2D heterojunction of monolayer PtSe2 and polar α-In2Se3-structured monolayer In2Te3, cells: 2×2 on √3×√3, twist: 30°, polar layer: strained to match, dipole toward PtSe2, fourfold side at the interface
functional: rev-vdW-DF2 with spin-orbit coupling
remark: not checked against measurements
PtSe2 conduction band edge position versus the vacuum level outside the polar layer's bottom surface: -5.152 eV